r²SCAN+rVV10 run on NaSbP2Se6 (space group P21) finished: shear modulus = 9 GPa, elastic modulus (E) = 23 GPa
r²SCAN run on tetragonal PbVO3, (110) surface plane finished: ionization potential = 4.34 eV
r²SCAN+rVV10 run on Cu2ZnSiTe2S2 (space group No. 5) finished: r2SCAN phonon thermal conductivity in the a direction at 300 K from Boltzmann transport theory = 6.36 W/mK, r2SCAN lattice thermal conductivity κ_L in the b direction at 300 K from the phonon Boltzmann equation = 6.17 W/mK, lattice thermal conductivity along [001] at 300 K obtained by solving the BTE with r2SCAN force constants = 6.00 W/mK, MFP below which phonons contribute 50% of κ_lat at 300 K (r²SCAN, BTE) = 124.2 nm, direction-averaged phonon thermal conductivity of the isotopically pure crystal at 300 K from the Boltzmann transport equation with r2SCAN = 6.25 W/mK, proportion of heat-carrying phonon scattering due to four-phonon interactions in an r2SCAN BTE calculation at 300 K = 12.5 %
r²SCAN run on TlBiTe2 (space group No. 166) finished: r2SCAN phonon thermal conductivity in the a direction at 300 K from Boltzmann transport theory = 0.92 W/mK, r2SCAN lattice thermal conductivity κ_L in the b direction at 300 K from the phonon Boltzmann equation = 0.92 W/mK, lattice thermal conductivity along [001] at 300 K obtained by solving the BTE with r2SCAN force constants = 0.70 W/mK, MFP below which phonons contribute 50% of κ_lat at 300 K (r²SCAN, BTE) = 8.2 nm, direction-averaged phonon thermal conductivity of the isotopically pure crystal at 300 K from the Boltzmann transport equation with r2SCAN = 0.85 W/mK, proportion of heat-carrying phonon scattering due to four-phonon interactions in an r2SCAN BTE calculation at 300 K = 18.7 %